Calculated properties

## N on O's site in amorphous InGaZnO4 (cooled at 3 K/ps), at an O site originally bonded to Ga at 1.85 Å, Zn at 1.97 Å, Zn at 2.14 Å, In at 2.21 Å
HISS results
remark: a learned potential made the glass; not checked against measurements, and a related check on crystals missed; a single hole may be bound too weakly; one site in one model; includes a lasting rearrangement of the glass
charge-state transition level (0/1+) under the CBM: 1.68 eV
charge-state transition level (0/1+) referenced to the VBM: 1.78 eV

## Er-doped wurtzite AlN with Er on 25% of cation sites, stress-free, Al36Er12N48 SQS supercell, one configuration
r2SCAN+rVV10 results
mean net Bader charge of Al: 2.49 e
mean net Bader charge of Er: 1.90 e
mean net Bader charge of N: -2.34 e

## gaseous Ru(NH2)⁺, quintet, cation of: amidoruthenium
ωB97X-D3(BJ) results
harmonic vibrational frequency of mode 1 of 6 (ascending order): 494 cm-1
harmonic vibrational frequency of mode 2 of 6 (ascending order): 610 cm-1
harmonic vibrational frequency of mode 3 of 6 (ascending order): 633 cm-1
harmonic vibrational frequency of mode 4 of 6 (ascending order): 1528 cm-1
harmonic vibrational frequency of mode 5 of 6 (ascending order): 3516 cm-1
harmonic vibrational frequency of mode 6 of 6 (ascending order): 3613 cm-1

## diffusion of the Ru self-interstitial along the Σ9 (221)[1-10] symmetric tilt grain boundary in CsCl-type RuAl
PBEsol results
remark: not checked against measurements
defect segregation energy, E_seg, from the RuAl bulk to the boundary (negative for attraction): -4.35 eV

## ZrCp2Cl2 adsorbed on hydroxylated α-Al2O3(0001), with 15.3 bridging OH per nm², adsorbed as the whole molecule, 0.73 per square nanometre
rev-vdW-DF2//r2SCAN+rVV10 results
remark: not checked against measurements
adsorption energy E_ads (negative = exothermic): -0.89 eV

## breakup of adsorbed SiClN(C(CH3)(NCH(CH3)2))(CH(CH3)2) into surface-bound iPr-amd and SiCl fragments on the Ni-terminated δ-Ni2Si(100) slab (bulk axes b < a < c), iPr-amd: N,N'-diisopropylacetamidinate
RPBE//rev-vdW-DF2 results
remark: not checked against measurements
energy change of the surface reaction, each species adsorbed on its own: -0.03 eV

## (101) surface of α-cristobalite SiO2 with a single-silanol density of 4.9 nm⁻², etch step (*O)3SiF + HF(g) + iPrOH(g) → (*O)2SiF2 + *OH + CH3(CH(CH3)(OH))(g) (HF breaking the Si-O back bond, with iPrOH as the proton's relay), computational cell spanning 1.63 nm² in the surface plane
HSE06-D3(BJ)//r2SCAN+rVV10 with a CCSD(T) cluster correction results
remark: not checked against measurements; a better way to the gas may need less
E_des of the gaseous product: 0.71 eV

## amorphous Ga-Zn-O with Ga:Zn = 1:2, O atom (bonded to 1 Ga and 2 Zn; to 1 Ga and 3 Zn without the defect; 3.48 Å from the defect) at interstitial H (charge -1; as a hydroxyl; nearest metals Ga at 2.3 Å, Zn at 2.3 Å, Zn at 2.4 Å, Zn at 2.6 Å and Zn at 2.7 Å)
LAK on r2SCAN geometries results
remark: such values missed their lab check; a learned potential made the glass; metals trap two of the electrons, and in HSE06 such forms are almost never as stable as charge +1; includes a lasting rearrangement of the glass
¹⁷O C_Q: 4.66 MHz

## B2 ZnCu, at the r2SCAN equilibrium geometry
r2SCAN results
Fermi velocity averaged over the Fermi surface: 14.2 ×10⁵ m/s

## beta-SiC, N incorporated on the C sublattice neighboring a vacant C site, 3C polytype, charge 0, spin 1/2, about Cs symmetry, nucleus: N with 3 Si at 1.79 to 1.80 Å, part of the defect, 3.63 Å from the atom with the most spin
r2SCAN on HSE06 geometries results
¹⁴N quadrupole coupling constant e²qQ/h: -2.00 MHz
spin-up minus spin-down electron count in the atom's Voronoi cell: -0.005 electrons

## P4mm PbTiO3(001) slab between two SrO-terminated SrRuO3(001) electrodes held at the same potential, 17 cation planes thick, ending in TiO2, at -3% biaxial strain, cubic perovskite SrRuO3 strained to fit the film, abrupt single-domain model, at the interface that the polarization points toward
r2SCAN+rVV10 results
remark: not checked against measurements
density of atomic contacts across the interface between film-side Ti and electrode-side Sr: 28.3 per nm²
min. contact length (film Ti to electrode Sr): 3.42 angstrom
⟨d⟩ of Ti(film)–Sr(electrode) contacts: 3.42 angstrom

## gaseous Pd(CO)4, name: tetracarbonylpalladium
binary-encounter-Bethe (BEB) theory on Hartree-Fock orbitals with an ωB97M-V threshold results
remark: not checked against measurements; Hartree-Fock's electronic state may differ from DFT's
electron-impact TICS at 70 eV: 15.4 Å²
electron-impact TICS at 100 eV: 15.8 Å²
electron-impact TICS at 200 eV: 13.7 Å²
electron-impact TICS at 500 eV: 8.61 Å²
electron-impact TICS at 1000 eV: 5.38 Å²

## surface reaction cyclo[C(CH2CH3)(SiCl3)CHCHCHCH](ads) → EtCp(ads) + SiCl3(ads) on NiSi(111) with mixed Ni/Si termination
r2SCAN+rVV10//rev-vdW-DF2 results
remark: the same calculation in rev-vdW-DF2 missed its lab check; a lower path, on which other bonds change too, may exist
forward barrier Ea,fwd, referenced to the adsorbed reactant: 2.25 eV
transition-state energy relative to the gas-phase reactant: 0.16 eV

## one Hf atom on free-standing pristine monolayer GaSe, where it lands
r2SCAN+rVV10 results
remark: this method missed its lab check
perpendicular distance from the mid-plane of the sheet: 4.00 angstrom

## a-MoO3 with 4.1 OH/nm² (Mo native oxide model), reaction [C2H5O]* + Hf(NMe2)4 → NMe2* + [C2H5O]Hf(NMe2)3 (Hf(NMe2)4 = tetrakis(dimethylamido)hafnium) at a full inhibitor layer of ethanol (bound by EtOH + OH* → C2H5O* + H2O; 3.4 per nm²), lateral cell area 1.46 nm², under 10 Pa of gas
transition-state theory on rev-vdW-DF2//r2SCAN+rVV10 results
remark: not checked against measurements; from a constrained structure, not a true saddle; one patch of a glass that a learned potential made; with estimated vibrations
log10 of the site-normalized net reaction rate in s⁻¹ at 150 °C, with competing channels neglected: 4.1
log10 of the site-normalized net reaction rate in s⁻¹ at 250 °C, with competing channels neglected: 4.1
log10 of the site-normalized net reaction rate in s⁻¹ at 350 °C, with competing channels neglected: 4.0

## methyl-terminated OSG (SiCOH) with Me/Si ≈ 0.33 (Si30C10O55H30 cell), reaction Si-O + HF → Si-F + H-O of one molecule with one Si-O bond, reactant geometry with the molecule by one typical bond, r(Si–O) = 1.62 Å, θ(Si–O–Si) = 132°, CN(attacked Si) = 4 O, CN(leaving O) = 2 Si
r2SCAN+rVV10 results
remark: the glass is a bond-switching model
distance between the attacked Si and the leaving O: 1.64 angstrom
Si–F distance (attacked atom to the molecule's F): 3.80 angstrom
F–H distance (F from the molecule, H the transferred atom): 0.95 angstrom
r(leaving O···transferred H): 1.79 angstrom

## CpAl(CH3CH(CH2)CH3)(ads) → Al(CH3CH(CH2)CH3)(ads) + Cp(ads) on the Al/Sc-terminated (111) surface of Al3Sc
r2SCAN+rVV10//rev-vdW-DF2 results
remark: the same calculation in rev-vdW-DF2 missed its lab check
forward barrier Ea,fwd, referenced to the adsorbed reactant: 0.12 eV

## a-Ga2O3, O atom (bonded to 3 Ga; 3.00 Å from the defect) at interstitial H (charge +1; as a hydroxyl; nearest metals Ga at 2.3 Å, Ga at 2.4 Å, Ga at 2.4 Å, Ga at 2.8 Å and Ga at 3.0 Å)
r2SCAN results
remark: such values missed their lab check; a learned potential made the glass
¹⁷O C_Q: 5.31 MHz
η (EFG): 0.85

## an isolated pair of neutral Zr and Hg atoms, lowest electronic state found, relative to the separate atoms
scalar-relativistic CCSD(T) results
remark: not checked against measurements
interatomic potential at 1.5 Å: 34.86 eV
interatomic potential at 1.6 Å: 24.04 eV
interatomic potential at 1.8 Å: 11.52 eV
interatomic potential at 2 Å: 5.446 eV
interatomic potential at 2.2 Å: 2.468 eV
interatomic potential at 2.4 Å: 1.064 eV

## diamond cubic Si (Fd-3m), substitutional Be, charge state -2
r2SCAN results
Be–Si distance to the 4 nearest Si neighbors: 2.21 angstrom
force constant k of the Be–Si stretch (4 nearest Si atoms): 5.7 eV/Å²

## aqueous [WO(O2)3]²⁻ ion, roughly pentagonal bipyramidal, singlet, ligand bound by 6 O; ligand, in any protonation state: peroxide
ωB97M-V/SMD//B3LYP-D4 with no outer waters results
IAO-derived charge on the tungsten atom: 2.05 e
average O2 ligand charge (IAO): -1.09 e
IAO charge on the oxo ligand: -0.78 e

## Si–Si bond oxidation by HO2⁻ in water at a SiHF-Si edge site of the H-capped Si10 cage cluster modeling Si(100), 3 additional explicit water molecules, 1 M etchant, stepwise oxidation
LC-ωPBE-D3(BJ)/SMD//B3LYP-D4 results
remark: this method missed its lab check; no saddle was found, so a constrained structure stands in for it
free energy of the Si–O bond-forming transition state TS1 relative to the isolated reactants at 25 °C: 24.9 kJ mol⁻¹

## anatase TiO2 supercell of 16 formula units with 1 Ca and 2 Ta substituting for Ti, lowest-energy config. found, stress σ = 0, s.g. P1
PBEsol results
remark: not checked against measurements
softest optical mode frequency at Γ (48 atoms per cell, LO-TO splitting not included): 52 cm-1
maximum optical phonon frequency at Γ (48-atom cell, LO–TO splitting neglected): 921 cm-1

## F⁻-mediated splitting of Si(OSiH3)(OH)2-OH (SiO2 model cluster) at its Si–O bond under aqueous conditions, 3 additional explicit water molecules, 1 M etchant, associative mechanism
ωB97M-V/SMD//B3LYP-D4 results
remark: this method missed its lab check
gas-phase electronic component of the free-energy barrier at 25 °C: -67.6 kJ mol⁻¹
contribution of implicit solvation to the free energy of activation at 25 °C: 67.1 kJ mol⁻¹
ΔZPE‡ at 25 °C: 12.7 kJ mol⁻¹
ΔH‡_thermal (25 °C, excl. ZPE): -9.0 kJ mol⁻¹
−TΔ‡S (25 °C): 75.2 kJ mol⁻¹

## Hacac(ads) on Ru(10-15), Hacac: acetylacetone (enol)
rev-vdW-DF2 results
d(O_ads–Ru_surf), shortest: 2.05 angstrom
d(C_ads–Ru_surf), shortest: 2.14 angstrom
largest C-C bond length inside the adsorbate: 1.51 angstrom
longest intra-adsorbate C-O bond length: 1.45 angstrom

## Mo(CO)2 on Mo(110) with 8.9 preadsorbed CO per nm², 1.12 nm² of surface per periodic cell
optB88-vdW//rev-vdW-DF2 results
remark: the same calculation in rev-vdW-DF2 missed its lab check on clean surfaces; an adsorbed state may be short-lived
E_form using solid Mo and CH4, H2O and H2 gases as references: 2.94 eV
ΔΔE_ads vs. clean surface (positive = weaker binding): 1.07 eV

## gas-phase insertion reaction of SiF2 with TiI4 giving Ti(SiF2I)I3
ωB97X-D3(BJ) results
reacting Ti-I bond length in reactant 1: 2.49 angstrom
Ti-I Mayer BO (reacting bond, reactant 1): 1.33
Ti Hirshfeld charge (first reactant): 0.17 e

## (Zn, Hf)-codoped w-AlN with Zn on 8.33% and Hf on 8.33% of cation sites, (0001) film, in-plane biaxial strain -2%, a single quasi-random Al40Zn4Hf4N48 configuration
PBEsol results
remark: not checked against measurements
lattice parameter a: 3.106 angstrom
lattice parameter c: 5.086 angstrom

## wurtzite GaN with La on 8.33% of the cation sites, (0001) film at 0% biaxial strain, one quasi-random Ga44La4N48 cell
PBEsol results
remark: not checked against measurements
low-frequency dielectric constant for E ⊥ c, clamped cell: 11.77
ε33^S (static): 13.23

## homogeneous gas reaction in which Pt(PF3)3 oxidatively adds HCl to afford PtHCl(PF3)3
PW6B95-D3(BJ)//ωB97X-D3(BJ) results
remark: the same calculation in ωB97M-V missed its lab check on activation energies
enthalpic barrier at 298 K from infinitely separated reactants along the singlet reaction path: 56.2 kJ mol⁻¹

## gaseous BMe(OtBu), name: (tert-butoxo)(methyl)boron
PBE0-D3(BJ)//ωB97X-D3(BJ) results
remark: not checked against measurements
vertical ionisation energy (VIE): 7.03 eV
adiabatic IE: 5.34 eV
adiabatic electron affinity (AEA): -0.05 eV
vertical detachment energy of the anion: 0.26 eV

## gas-phase reaction Se(iPr)Cl → SeCl + iPr
a collision-limit estimate on r2SCAN-D4//PBE0-D3(BJ) results
remark: not checked against measurements
upper limit of log10 k∞ (k∞ in s⁻¹) at 200 °C: -6.2
upper limit of log10 k∞ (k∞ in s⁻¹) at 300 °C: -1.8
upper limit of log10 k∞ (k∞ in s⁻¹) at 400 °C: 1.3